DFT results

r²SCAN run on cubic HoCu₄In (space group F-43m) (remark: 4f levels left out) finished: calculated band gap = 0.0 eV
r²SCAN run on orthorhombic Sc₃Ru₂Ge₃ (space group Cmcm) finished: unscreened plasma energy of free electrons = 2.20 eV, least unscreened plasma energy over polarisations = 1.56 eV, lowest plasmon = 17.80 eV, sunlight absorbed by an opaque piece = 50 %, daylight through a 10 nm film = 28 %, width of hyperbolic range = 0.00 eV
r2SCAN+rVV10 run on trigonal Cs₂La₂TeS₃ (space group P3m1) finished: formation energy = -2.1 eV/atom
r²SCAN run on monoclinic NaGaH₃BP₂O₁₀ (space group C2/c) finished: shear modulus = 49.5 GPa, Young's modulus = 120 GPa, Poisson ratio = 0.22, density = 3.19 g/cm³, hydrostatic bulk modulus = 68.2 GPa, universal anisotropy index = 0.81